Computed values

Task: estimate the r²SCAN+rVV10 result for the reaction O-H* + SiMe3(OEt) → O-SiMe3* + EtOH (first ligand exchange) on amorphous SiO2 with 4.1 OH per nm² (1.45 nm² cell) (remark: one patch of a glass that a learned potential made).
Answer: R(H-O) in the transition-state geometry, new bond 0.98 Å, R(Si-O) in the transition-state geometry, new bond 2.11 Å, d(O–H) at the TS (bond cleaved) 1.87 Å, d(Si–O) at the TS (bond cleaved) 1.83 Å and lower limit of the transition-state imaginary frequency 112 cm-1